Crystal & Symmetry & System & Theory & Result \\
\hline
SrMgAlSn2 & I-4m2 & neutral N interstitial, 45-atom cell & mTASK & N(E) within ~0.4 eV of E$_F$ 0.268 states/eV per atom \\
In4AlN2As3 & Cm & Sn substituting for In (next to 4 As), 1 in 12 & r2SCAN+SOC & N(E) within ~0.4 eV of E$_F$ 0.095 states/eV per atom \\
Ag3AsO4 & P-43n & Hg substituting for Ag, 16.7% Hg & AM05 & N(E) within ~0.4 eV of E$_F$ 0.118 states/eV per atom \\
AlWTa$_2$ & P4/mmm & - & r2SCAN meta-GGA & N(E) within ~0.4 eV of E$_F$ 0.519 states/eV per atom; G$_{VRH}$ 97.39 GPa; E$_{Hill}$ 252.8 GPa; elastic stiffness c11 294.4 GPa; elastic stiffness c12 178.6 GPa; elastic stiffness c13 147.7 GPa \\
Al$_4$NiLa$_2$Ge$_2$ & I4/mmm & Ca$_\text{La}$, 1 in 8 & optPBE-vdW & N(E) within ~0.4 eV of E$_F$ 0.453 states/eV per atom \\
gamma′-AlPt$_3$ & - & Li$_\text{Pt}$, 1 in 24 & r2SCAN meta-GGA & N(E) within ~0.4 eV of E$_F$ 0.533 states/eV per atom \\
LaRh2P2 & P3221 & neutral La interstitial, 30-atom cell & DFT (PBEsol) & N(E) within ~0.4 eV of E$_F$ 0.491 states/eV per atom \\
Nb3Ti5C8 & R3m & B substituting for C (site 2 of 8), 12.5% B & r2SCAN meta-GGA & N(E) within ~0.4 eV of E$_F$ 0.242 states/eV per atom \\